Simulation summary

Task: estimate the PBE+D3(BJ) result for the (11-20) surface of Al2O3 (space group R-3) (7.3 Å film).
Answer: electron affinity 3.71 eV
As measured, Al2O3 (amorphous) has an electron affinity of 3 eV.

Q: What does optB88-vdW give for a brookite titania(0 1 0) slab (9.3-Å-thick slab)?
A: The electron affinity is 5.34 eV.
As measured, TiO2 (phase not stated) has an electron affinity of 3.9 eV.